According to PET-MAD (a learned potential, grain ang: 18, relaxed ang: 13), the Mo Σ5(310) GB with interstitial C (site 1) in a 2× supercell has a segregation energy per defect of -2.30 eV and a GB excess volume of 0.320 Å.